Computed values

AlGa₃BAs₅ (R3m) | DFT (PBEsol) | formation energy per atom: -0.15 eV atom⁻¹